Simulation summary

r²SCAN+rVV10 gives the reaction H* + H* → H2(g) (recombinative desorption) at two neighbouring top atoms (N-H and N-H) on hydrogen-covered AlN(000-1) (fractional H surface coverage 0.75, slab supercell with 1.00 nm² surface area per side) (remark: this method missed its lab check on barriers; a spin crossing wasn't calculated; its electronic state is in doubt; the path was followed in a higher electronic state) an activation energy of 5.31 eV and a ΔE‡_rev (adsorbed products) of 0.55 eV. transition-state theory with Eckart tunneling on ωB97M-V//ωB97X-D3(BJ) gives the gas-phase protolysis CoCp2 + HI → CoCpI + CpH (remark: this method missed its lab check on rates; needs a change of spin, so may be far slower) a log10 of the reaction probability per collision (100 °C, quartet path, high-pressure limit) of -11.8, a log10 of the reaction probability per collision (200 °C, quartet path, high-pressure limit) of -9.9, a log10 of the reaction probability per collision (300 °C, quartet path, high-pressure limit) of -8.7 and a log10 of the reaction probability per collision (400 °C, quartet path, high-pressure limit) of -7.8. HSE06+rVV10 on r²SCAN+rVV10 geometries gives one Na adatom on unsupported graphene with one missing C atom, under 6% biaxial tension (remark: the same calculation in r2SCAN+rVV10 missed its lab check; the saddle is unconfirmed) a transition-state energy for penetration relative to the free atom of 0.41 eV and a relative energy of the pass-through transition state (zero: adatom on pristine sheet) of 1.77 eV. HSE gives Pt3Ga (I4/mcm) (r2SCAN structure) (remark: the lattice has imaginary phonons at 295 K in one or more functionals) a ballistic-limit conductance per cross-sectional area, current crossing the (001) plane of 0.500 ×10¹⁵ S/m², a ballistic-limit conductance per cross-sectional area, current crossing the (100) plane of 0.574 ×10¹⁵ S/m², a ballistic-limit conductance per cross-sectional area, current crossing the (110) plane of 0.591 ×10¹⁵ S/m², a ballistic-limit conductance per cross-sectional area, current crossing the (101) plane of 0.573 ×10¹⁵ S/m² and a ballistic-limit conductance per cross-sectional area, current crossing the (111) plane of 0.582 ×10¹⁵ S/m². ωB97M-V//PBE0-D3(BJ) predicts that the gas-phase reaction Ge2H6 + NH3 → GeH3(NH2) + GeH4 (remark: not checked against measurements; the barrier from the reactants' complex may be much higher) has a one-step activation enthalpy at 298 K relative to the separated reactants of 179.8 kJ mol⁻¹, a Gibbs free energy of activation at 298 K and 1 bar (one step, relative to separated reactants) of 217 kJ mol⁻¹, a Gibbs free energy of activation at 500 K and 1 bar (one step, relative to separated reactants) of 243 kJ mol⁻¹ and a Gibbs free energy of activation at 700 K and 1 bar (one step, relative to separated reactants) of 269 kJ mol⁻¹. PBEsol + Boltzmann transport gives fcc Ir(111) under a thin melt-quenched TiN layer (layer of 45 atoms per nm², mean of 2 samples, 102 Å² surface cell) (remark: the same calculation in r2SCAN missed its lab check; a learned potential made the layer; so thin a layer can crystallize, which makes the result depend on the cell) a degree of diffuse electron scattering, 1 - p (0 when purely specular) of 0.704 and a (ρ_film − ρ_0)·t/2 for a thick film with two identical surfaces of 4.14 μΩ cm nm. HSE06 ΔSCF on r²SCAN geometries predicts that an O atom (neighbours Ga at 1.84 Å (which has 4 O), Ga at 2.10 Å (5 O), In at 2.26 Å (5 O), In at 2.43 Å (6 O); 3.83 Å from the defect) at an O vacancy holding one H (charge +1; as H on metal; the missing O was bonded to 2 In and 1 Zn; nearest metals In at 1.9 Å, Zn at 2.3 Å, In at 2.6 Å, Ga at 2.9 Å and Ga at 3.3 Å) in amorphous mixed oxide of indium, gallium and zinc in the atomic proportions 3:2:1 (remark: not checked against measurements; a learned potential made the glass; includes a lasting rearrangement of the glass; without the cell's charged background, about 0.2 eV higher per unit of positive charge) has an O 1s chemical shift in binding energy, referenced to the average of all O sites in the defect-free film of 0.35 eV. r²SCAN gives an O atom (bonded to 2 Ga and 1 Zn; to 2 Ga and 2 Zn without the defect; 3.55 Å from the defect) at an O vacancy holding one H (charge -1; as H on metal; the missing O was bonded to 1 In, 2 Ga and 1 Zn; nearest metals Ga at 1.6 Å, In at 1.8 Å, Ga at 2.1 Å, Zn at 2.6 Å and Zn at 3.6 Å) in amorphous mixed oxide of indium, gallium and zinc in the atomic proportions 1:2:1 (remark: not checked against measurements; a learned potential made the glass; metals trap two of the electrons, and in HSE06 such forms are almost never as stable as charge +1; without the cell's charged background, about 0.2 eV higher per unit of positive charge; with the core hole its sign may differ) an initial-state O 1s core-level binding energy shift relative to the O average in the defect-free film of -0.19 eV and an O 1s BE shift (initial state only, same atom, defective minus pristine) of -0.20 eV. scalar-relativistic r²SCAN predicts that an isolated Co⁰–Ru⁰ atom pair (most stable electronic state found) has an energy of the next electron configuration found above the lowest at 1.1 Å separation of 0.09 eV, an energy of the next electron configuration found above the lowest at 1.2 Å separation of 0.04 eV, an energy of the next electron configuration found above the lowest at 1.3 Å separation of 0.16 eV, an energy of the next electron configuration found above the lowest at 1.4 Å separation of 0.19 eV, an energy of the next electron configuration found above the lowest at 1.5 Å separation of 0.23 eV and an energy of the next electron configuration found above the lowest at 1.6 Å separation of 0.13 eV. RPBE on r²SCAN geometries gives Ru diffusion via vacancies in HfN (Fm-3m) (on the Hf sublattice, in a pair with one Hf vacancy) (remark: not checked against measurements) a vacancy–solute binding energy, positive for attraction of -0.02 eV. LAK on r²SCAN geometries gives an O atom (neighbours Ga at 1.85 Å (which has 4 O), Ga at 1.96 Å (5 O), In at 2.17 Å (4 O); 3.23 Å from the defect) at an O vacancy (charge +1; the missing O was bonded to 2 In and 2 Zn; nearest metals In at 2.0 Å, Zn at 2.1 Å, Zn at 2.3 Å, In at 2.8 Å and Zn at 3.2 Å) in amorphous mixed oxide of indium, gallium and zinc in the atomic proportions 1:3:2 (remark: a learned potential made the glass; this form is never the stable one in HSE06) an integrated s spin density within the atom's PAW sphere of 0.007 electrons and a p contribution to the atom's net spin in its projector augmented-wave (PAW) sphere of 0.086 electrons. r²SCAN gives Al diffusion via vacancies in TiSi2 (Fddd) (on the Si sublattice, in a pair with one Si vacancy, cell setting with a < b < c) (remark: this method missed its lab check) a diffusion activation energy at constant vacancy concentration of 0.72 eV. r²SCAN predicts that monoclinic (P21/c) HfO2 with Be on 3.12% of the cation sites and compensating vacancies on 1.56% of the O sites (stress-free, one quasi-random Hf31BeO63 cell) has a one third of the trace of the static dielectric tensor at fixed strain of 17.3, a lowest principal clamped static permittivity ε^S of 14.4, an intermediate principal static dielectric constant at constant strain of 18.2 and a largest principal low-frequency dielectric constant, clamped (fixed strain) of 19.3. ωB97M-V/SMD//B3LYP-D4 predicts that the second transition state in the aqueous cleavage of the Si-O bond of Si(OH)3-OGa(OH)2(H2O) (a cluster model of a silicate of Ga) by water (helped by H3PO4) (3 further explicit waters, etchant at 1 mol/L, associative path; at this point: 2 H transfers) has a Si-O Wiberg bond order (bond to the leaving group) of 0.65, a charge of the central Si in Knizia's intrinsic atomic orbital scheme of 1.89 e and an IAO charge q(O) of the leaving atom of -0.91 e. r²SCAN gives a substitutional H on an O site in amorphous indium gallium oxide (In/Ga = 2/1) (q = +1, H bound to 3 In at 1.89/2.02/2.18 Å, closest H···O contact 2.53 Å) (remark: a learned potential made the glass; this method's wavenumbers just missed their lab check) a highest harmonic wavenumber of H of 1392 cm⁻¹ and a Bader charge of H of -0.49 e. r²SCAN+rVV10 gives the reaction ZrCl* + 3 F* → Zr vacancy + ZrF3Cl(g) at a top Zr atom (originally bonded to 6 F) on amorphous ZrF4 (1.39 nm² cell) (remark: not checked against measurements; one site of one small amorphous model) an E_des of the etch product of 2.91 eV. B2GP-PLYP-D3(BJ)//ωB97X-D3(BJ) predicts that the gas-phase dissociative ionization e⁻ + SnMeI → SnMe + I⁺ + 2 e⁻ (remark: not checked against measurements) has a thermodynamic threshold energy at 0 K of 13.14 eV. harmonic transition-state theory on r²SCAN+rVV10//rev-vdW-DF2 gives the reaction Mo((CH3)3CN)2* → Mo(CH3C(CH2)(CH3)N)((CH3)3CN)* + H* on Si-terminated tetragonal MoSi2(112) (remark: the same calculation in rev-vdW-DF2 missed its lab check on barriers) a log10(k_1/s⁻¹), forward step, T = 200 °C of -5.7, a log10(k_1/s⁻¹), forward step, T = 300 °C of -2.4, a log10(k_1/s⁻¹), forward step, T = 400 °C of -0.1 and a log10(k_rev/s⁻¹) at 300 °C, per site at unit coverages of -7.2. PBE0-D3(BJ)//ωB97X-D3(BJ) gives the gas-phase dissociation Te(iPr)Cl → TeCl + iPr (remark: not checked against measurements) a dissociation energy at 0 K of 2.05 eV. GGA-PBEsol predicts that Re2C (P63/mmc) (remark: not checked against measurements) has a combined area of the spin-up and spin-down Fermi surfaces of 28.4 Å⁻², an average Fermi velocity of 8.35 ×10⁵ m/s and a density of states at the Fermi level of 0.241 states/(eV atom). r²SCAN predicts that interstitial H in a stack of amorphous HfO2 between TaN(001) electrodes with 4.8 more O per nm² (3.2 Å inside the electrode from interface 1, 8.0×10¹³ per cm²) (remark: one site in one model; includes a wider rearrangement of the stack; only its sign was checked against measurements) has a change in the barrier to electrons at the gate electrode (positive when the effective work function goes up) of 0.03 eV. PBEsol + Boltzmann transport predicts that Ni2CaGe2 (I4/mmm) (remark: the same calculation in r2SCAN missed its lab check) has a ρ_ph along the a axis at 673 K of 43.2 μΩ-cm, a ρ_ph along the c axis at 673 K of 36.0 μΩ-cm and an orientationally averaged phonon-limited resistivity at 673 K of 40.5 μΩ-cm. r²SCAN+rVV10 gives the reaction Zr-O + NH3 → Zr-NH2 + H-O of one molecule with one Zr-O bond in ZrO2 (amorphous) (in the absence of the molecule, at one typical unreacted 2.05 Å bond, where the Zr to be attacked has 7 O ligands and the leaving O binds 3 Zr at 98° and 140° to that bond) (remark: a learned potential made the glass) a Bader charge on Zr at the site of attack of 2.67 e and a QTAIM charge of the leaving O atom of -1.34 e. optB88-vdW//r²SCAN+rVV10 gives the reaction O-H* + Hf(MeCp)2Me2 → O-Hf(MeCp)Me2* + MeCpH (Hf(MeCp)2Me2 = dimethylbis(methylcyclopentadienyl)hafnium) at a full inhibitor layer of bis(dimethylamino)dimethylsilane (bound by SiMe2(NMe2)2 + H* → SiC4H12N* + C2H7N; 1.7 per nm²), less one molecule per cell, on amorphous HfO2 surface with an OH density of 6.7 nm⁻² (supercell area of 1.19 nm²) (remark: not checked against measurements; a surface atom is drawn up, over an unknown barrier; one patch of a glass that a learned potential made) a ΔE, separated reactants → adsorbed products of -0.73 eV and a reaction energy to the fully separated products, referenced to the separated reactants of 0.28 eV. r²SCAN gives an O atom (bonded to 2 In and 1 Ga; 3.24 Å from the defect) at an O vacancy (charge +2; the missing O was bonded to 3 In; nearest metals In at 2.3 Å, In at 2.5 Å, In at 2.6 Å, In at 2.6 Å and Ga at 3.5 Å) in amorphous In-Ga oxide (In:Ga = 3:1) (remark: such values missed their lab check; a learned potential made the glass) a ¹⁷O QCC (C_Q) of 5.44 MHz and an EFG asymmetry parameter η of 0.40. scalar-relativistic MP2 gives an isolated Cd⁰–Ba⁰ atom pair (ΔE = E_pair − ΣE_atom, lowest electronic state identified) (remark: not checked against measurements) a V(r = 1.1 Å) of 191.6 eV, a V(r = 1.2 Å) of 126.0 eV, a V(r = 1.3 Å) of 84.78 eV, a V(r = 1.4 Å) of 58.20 eV, a V(r = 1.5 Å) of 40.59 eV and a V(r = 1.6 Å) of 28.71 eV. rev-vdW-DF2 predicts that CH3 on CH3-precovered Mo(110) (precoverage 5.3 nm⁻²) (A = 1.12 nm²) has a shortest C–Mo bond length between adsorbate and surface of 2.29 Å and a length of the longest C-H bond within the adsorbed species of 1.13 Å. ωB97X-D3(BJ) gives gaseous Pt(PF3)4 (name: tetrakis(trifluorophosphine)platinum) a ZPVE of 1.169 eV. ωB97M-V//ωB97X-D3(BJ) gives the gas-phase dissociative electron attachment e⁻ + EtPO3H2 → CH3CH2PO2OH⁻ + H (parent molecule: ethylphosphonic acid) (remark: not checked against measurements) a thermodynamic threshold energy at 0 K of 0.86 eV. LAK on r²SCAN geometries gives an In atom (bonded to 5 O; 2.48 Å from the defect) at interstitial H (charge -1; as a hydroxyl; nearest metals In at 2.5 Å, Zn at 2.5 Å, In at 2.9 Å, Zn at 3.0 Å and In at 3.2 Å) in amorphous mixed oxide of indium, gallium and zinc in the atomic proportions 2:2:1 (remark: such values missed their lab check, which had only other elements; a learned potential made the glass; metals trap two of the electrons, and in HSE06 such forms are almost never as stable as charge +1; includes a lasting rearrangement of the glass) a ¹¹⁵In nuclear quadrupole coupling constant (C_Q) of 310 MHz. ωB97M-V/SMD//B3LYP-D4 with 12 explicit outer waters plus a DLPNO-CCSD(T) correction found without them predicts that the aqueous equilibrium [Al(H2O)6]³⁺ + C5H8NO2⁻ ⇌ [Al(C5H9NO2)(OH)(H2O)4]²⁺ + H2O (ligand, in any protonation state: L-prolinate) (remark: the same calculation in ωB97M-V/SMD missed its lab check; the method's mean absolute error on like measurements is 2.3 log units) has a log10 of the association constant at 25 °C of 8.3. LDA gives polar o-HfO2 with 3.12% of the cations replaced by Te (zero external stress, one Hf31TeO64 SQS supercell, one domain, index 1 for the long axis and 3 for the polar axis, pointing along P relative to fluorite) (remark: not checked against measurements) an elastic constant C44 of 96 GPa, an elastic constant C55 of 102 GPa and an elastic constant C66 of 140 GPa.